r²SCAN predicts that LiMoO2(PO4) (space group Pbcn, no. 60) has an average Bader charge of Li of 0.91 e, an average Bader charge of Mo of 2.89 e, an average Bader charge of P of 3.91 e and an average Bader charge of O of -1.28 e.
r2SCAN+U gives 15R-BaMnO3 (space group R-3m) an average Bader charge of Ba of 1.63 e, an average Bader charge of Mn of 1.93 e and an average Bader charge of O of -1.19 e.
r²SCAN predicts that Mg2RuGe (space group P63/mmc) has an average Bader charge of Mg of 1.51 e, an average Bader charge of Ru of -2.40 e and an average Bader charge of Ge of -0.62 e.
r²SCAN gives Nb3Pt2N (space group P4_132, no. 213) an average Bader charge of Nb of 1.37 e, an average Bader charge of Pt of -1.20 e and an average Bader charge of N of -1.71 e.
r²SCAN predicts that CrMnB (space group C2/c) has an average Bader charge of Cr of 0.62 e, an average Bader charge of Mn of 0.34 e and an average Bader charge of B of -0.96 e.
r²SCAN gives AlP3 (space group R-3m, no. 166) an average Bader charge of Al of 2.05 e and an average Bader charge of P of -0.68 e.
r²SCAN predicts that NaSrLaH6 (space group P3) has an average Bader charge of Na of 0.85 e, an average Bader charge of Sr of 1.49 e, an average Bader charge of La of 1.85 e and an average Bader charge of H of -0.70 e.
r2SCAN+rVV10 gives CaY2Te4 (space group Imma, no. 74) an average Bader charge of Ca of 1.47 e, an average Bader charge of Y of 1.87 e and an average Bader charge of Te of -1.30 e.
r2SCAN+U gives Ti3O5(SO3) (space group P1) an average Bader charge of Ti of 2.37 e, an average Bader charge of S of 2.63 e and an average Bader charge of O of -1.22 e.
r²SCAN predicts that K2(H3PO4)(SeO4) (space group Pc, no. 7) has an average Bader charge of K of 0.90 e, an average Bader charge of H of 0.67 e, an average Bader charge of P of 3.87 e, an average Bader charge of Se of 2.95 e and an average Bader charge of O of -1.33 e.
r2SCAN+rVV10 predicts that PtC4N2H16Cl6 (space group Immm, no. 71) has an average Bader charge of N of -1.10 e, an average Bader charge of H of 0.18 e, an average Bader charge of Pt of 1.08 e, an average Bader charge of C of 0.27 e and an average Bader charge of Cl of -0.46 e.
r²SCAN gives Sr2ZnInO5 (space group Cmc2_1, no. 36) an average Bader charge of Sr of 1.59 e, an average Bader charge of Zn of 1.27 e, an average Bader charge of In of 1.87 e and an average Bader charge of O of -1.26 e.